We ran rev-vdW-DF2 on the reaction 2 NiSi(s) + NiCl2(g) → 3/2 Ni2Si(s) + 1/2 SiCl4(g) (remark: this method missed its lab check, putting depositions too far uphill) and found that its electronic energy change of the reaction, ΔE is -3.32 eV, its ΔG_rxn (200 °C, each gas at 1 bar) is -2.82 eV, its ΔG_rxn (300 °C, each gas at 1 bar) is -2.72 eV and its ΔG_rxn (400 °C, each gas at 1 bar) is -2.62 eV.

When the aqueous oxidation of the Si-Ge bond of SiH2(OH)-Ge(GeH3)3 (a cluster model of SiGe) by peracetic acid (3 further explicit waters, etchant at 1 mol/L, multistep oxidation) is calculated with PBE0-D3(BJ)/SMD//B3LYP-D4 (remark: this method missed its lab check), the Gibbs free energy of association of the separated reactants into the reactant complex at 25 °C is 14.6 kJ/mol, the ΔG of the first intermediate (adduct) vs. separated reactants at 25 °C is 63.1 kJ/mol, the free energy of intermediate 2 (an adduct) with respect to the isolated reactants at 25 °C is 35.8 kJ/mol, the Gibbs energy of the third transition state relative to the separated reactants (Si-O forms, Ge-O forms, Si-Ge breaks and O-O breaks, 25 °C) is 62.9 kJ/mol and the Gibbs free energy of the product complex relative to the separated reactants at 25 °C is -412.8 kJ/mol.

We ran r2SCAN on substitutional Zn on the In site near the amorphous Al2O3/bixbyite In2O3(001) interface (3.9 Å deep in bixbyite-phase In2O3, relative to interface 1) (remark: one site in one model; the same calculation in HSE06 missed its lab check) and found that its ε(+1/-1) above E_V of bixbyite In2O3 is 0.13 eV.

When an ordered monolayer of the sulfonic acid C8H18O3S (R-SO3H → RSO3* + H*, R = octyl, H* on a surface anion) on pristine Cu2O(111) (Γ = 3.23 molecules nm⁻², 1/cell) is calculated with rev-vdW-DF2 (remark: this kind of calculation missed its lab check; a non-stoichiometric surface may be more stable; includes a rearrangement of the surface), the film thickness from the topmost atom of the uncoated substrate to the topmost atom of the monolayer, ignoring hydrogen is 8.6 Å.

We ran LAK on beta-ditantalum nitride (geometry optimized at the r²SCAN level) and found that its specific Sharvin conductance, (0001) plane is 0.628 ×10¹⁵ S/m², its specific Sharvin conductance, (10-10) plane is 0.334 ×10¹⁵ S/m², its specific Sharvin conductance, (11-20) plane is 0.342 ×10¹⁵ S/m² and its specific Sharvin conductance, (10-11) plane is 0.479 ×10¹⁵ S/m².

When antimony at the silicon position in β-silicon nitride [P63/m, #176] (overall spin moment 1 μB when the defect charge is 0, 0 μB when it is -1, metastable arrangement when it is -1) is calculated with HISS (remark: one charge is never the lowest (negative U); such values missed their lab check), the vertical emission energy for radiative capture of an electron by the defect in charge state 0 is 1.12 eV, the E_opt (vertical), electron photoionization to the conduction band from charge -1 is 3.54 eV, the vertical emission energy for radiative hole capture at charge state -1 is 3.09 eV and the vertical absorption energy for exciting a valence band electron to the defect at charge 0 is 5.51 eV.

We ran B3LYP-D4/C-PCM on the fourth transition state in the aqueous cleavage of the Si-N bond of Si(CH3)(NH2)2-NHSiH3 (a cluster model of SiCN) by HF2⁻ (3 further explicit waters, etchant at 1 mol/L, associative path; at this point: Si-N breaks) and found that its silicon–nitrogen separation along the bond to the leaving group is 2.524 Å and its magnitude of the imaginary wavenumber is 101 cm⁻¹.

When the reaction SiHCl* → SiH* + Cl* on Si-terminated TiSi(210) (axes b < c < a) is calculated with rev-vdW-DF2, the Si–Cl distance in the transition state, breaking bond is 2.88 Å, the abs(ν_imag) at the TS, rigid slab is 40 cm⁻¹, the net QTAIM charge on the adsorbate in the transition state is -0.77 e and the ZPE difference between transition state and initial state is -0.02 eV.

When a pair of neutral Cl and Bi atoms in vacuum (energies in the center-of-mass system, collision at zero impact parameter, lowest state found) is calculated with scalar-relativistic MP2 (remark: not checked against measurements), the distance of closest approach r_0 at E = 300 eV is 0.876 Å, the distance of closest approach r_0 at E = 1000 eV is 0.629 Å and the distance of closest approach r_0 at E = 3000 eV is 0.4377 Å.

We ran B2GP-PLYP-D3(BJ)//ωB97X-D3(BJ) on the gas-phase dissociative ionization e⁻ + InMe3(NHMe2) → InMe2(NHMe2)⁺ + CH3 + 2 e⁻ (remark: not checked against measurements) and found that its E_th (thermochemical, 0 K) is 7.67 eV.

When C2H2(a) → 2 CH(a) over Pt(111) is calculated with optB88-vdW//rev-vdW-DF2 (remark: the same calculation in rev-vdW-DF2 missed its lab check; no saddle, as the path falls straight to the products), the top of the proposed energy profile, referenced to the adsorbed reactant is 0.97 eV and the highest energy on the proposed pathway, relative to the vapour-phase reactant is -1.57 eV.

When the aqueous half-reaction [Au(C2O4)(H2O)2]⁺ + 2 e⁻ ⇌ [Au(C2O4)(H2O)]⁻ + H2O (ligand, in any protonation state: oxalate) is calculated with ωB97M-V/SMD//B3LYP-D4 with 12 explicit outer waters (remark: the method's mean absolute error on like measurements is 0.19 V), the standard half-cell reduction potential versus SHE is 1.21 V.

When gaseous Mo(PMe3)2 (name: bis(trimethylphosphine)molybdenum) is calculated with r2SCAN-D4//ωB97X-D3(BJ) (remark: not checked against measurements; a ground state's spin is unsure; more diffuse functions might bind the anion more; the ion is at best metastable), the adiabatic electron affinity is 0.28 eV and the vertical detachment energy of the anion is 0.34 eV.

We ran PBEsol on r2SCAN geometries on C on Al's site at the I2 stacking fault on (0001) in AlN [P63mc] (charge +1) (remark: not checked against measurements) and found that its dopant segregation energy at the site closest to the fault plane, taken from the side of the polar fault with the lower dopant energy, negative values meaning segregation is favored is 0.410 eV and its dopant segregation energy at the most favorable site near the fault, taken from the side of the polar fault with the lower dopant energy, negative values meaning segregation is favored is 0.019 eV.

We ran r2SCAN on gallium at the scandium position in scandium trialuminide (Al3Sc) [Pm-3m, #221] and found that its QTAIM atomic charge q(Ga) is -0.54 e, its atomic magnetic moment of gallium is 0.0 Bohr magnetons, its relaxation volume is 1.2 Å3 and its shortest gallium-aluminum distance is 2.84 Å.

When Hf on Si's site paired with one Si vacancy in Hf2Si [I4/mcm] is calculated with PBEsol (remark: the same calculation in r2SCAN missed its lab check on diffusion in compounds), the migration energy E_m (∥ c) is 2.45 eV, the activation energy for diffusion along c (formation + migration), stoichiometric crystal at 300 °C is 7.69 eV and the E_m (∥ c) from the lowest metastable minimum on the path is 1.68 eV.

We ran LAK on Cr3Si-type AlMo3 (remark: not checked against measurements) and found that its product of bulk resistivity and electron mean free path, ρ₀λ, for constant mean free path is 14.0 ×10⁻¹⁶ Ω m².

When free-standing h-BN monolayer with one hexagonal ring removed and its 6 rim atoms each terminated with one H, plus one Ir adatom is calculated with rev-vdW-DF2 on r2SCAN+rVV10 geometries (remark: the same calculation in r2SCAN+rVV10 missed its lab check; a lower state that displaces an atom of the sheet isn't counted), the binding energy at the most stable site, relative to the free atom (positive = bound) is 1.31 eV and the most favorable site energy, adatom on the perfect sheet as reference is -0.32 eV.

We ran HSE06 on an O vacancy near the interface of amorphous HfO2 on amorphous In3GaZn2O8 (1.1 Å into the amorphous HfO2 from interface 1, at a site bonded to 2 Hf + 1 Zn) (remark: one site in one model; shallow levels aren't counted; a lower structure may be missing) and found that its stable charge state across the a-In3GaZn2O8 band gap is 2 e.

When the reaction Mo((CH3)3CN)2(N(CH3)2)2* → Mo(CH3C(CH2)(CH3)N)((CH3)3CN)(N(CH3)2)2* + H* on Mo(110) precovered with 11.4 Si per nm² (supercell area of 1.75 nm²) is calculated with r2SCAN+rVV10//rev-vdW-DF2 (remark: the same calculation in rev-vdW-DF2 missed its lab check on clean surfaces' barriers), the E_TS relative to the gas-phase reactant is -1.80 eV and the ΔΔE_TS (covered − clean, each vs. gas phase) is 2.68 eV.

We ran r2SCAN on HSE06 geometries on carbon at the oxygen position in α-aluminum oxide [R-3c, #167] (charge +3, spin 1/2, about C1 symmetry, nucleus: O with 4 Al at 1.85 to 1.97 Å, 2.52 Å from the atom with the most spin) and found that its ¹⁷O quadrupole coupling constant is 2.66 MHz and its Voronoi spin population of the atom is 0.046 electrons.

When interstitial O in α-quartz SiO2 [P3221] (charge -2, C1 symmetry, local vibrational mode: the only one, mainly a stretch of Si-O, in a phonon gap) is calculated with r2SCAN (remark: may lie within the host's longitudinal optical band), the fraction of the mode's kinetic energy localized on the defect's O atom is 0.47, the fraction of the mode's kinetic energy on a Si atom 1.67 Å from the defect's O atom is 0.30, the mode KE fraction on one nearby O is 0.06, the fraction of the mode's kinetic energy on a Si atom 1.75 Å from the defect's O atom is 0.03 and the angle between the c axis and the displacement of the defect O atom is 9 degrees.

When the reaction [C2H3O2]* + HfCp(NMe2)3 → NMe2* + [C2H3O2]Hf(C5H5)(NMe2)2* (HfCp(NMe2)3 = (cyclopentadienyl)tris(dimethylamido)hafnium) at a full inhibitor layer of acetic acid (bound by AcOH → C2H3O2* + ½ H2; 6.7 per nm²), less one molecule per cell, on pristine Cu(111) (1.48 nm² periodic slab, gas held at 10 Pa) is calculated with transition-state theory on rev-vdW-DF2//r2SCAN+rVV10 (remark: not checked against measurements; an unconfirmed saddle; other bonds change too; the product can fall back, so it assumes a further step that takes 1 s; with estimated vibrations), the log₁₀ of the net reaction rate per surface site (s⁻¹) at 150 °C, side reactions ignored is -17.6, the log₁₀ of the net reaction rate per surface site (s⁻¹) at 250 °C, side reactions ignored is -14.8 and the log₁₀ of the net reaction rate per surface site (s⁻¹) at 350 °C, side reactions ignored is -14.0.

We ran ωB97M-V//ωB97X-D3(BJ) on the gas-phase dissociative ionization e⁻ + CFClBr2 → CFClBr⁺ + Br + 2 e⁻ and found that its E_th (thermochemical, 0 K) is 10.49 eV.